formula, space group, case, functional, result
BaCaBiBr, R-3m, -, SevenNet-0 (machine-learned potential), frequency of the lowest Γ-point optical mode (negative values denote imaginary frequencies) 31.08 cm^-1
Ti2CrN3, I4/mmm, "under biaxial strain of -2.25% in the (001) plane, other dimensions fixed", MACE-MPA-0 (machine-learned potential), elastic strain energy 22.10 meV per atom; direction-averaged in-plane stress σip (positive for tension) -18.90 GPa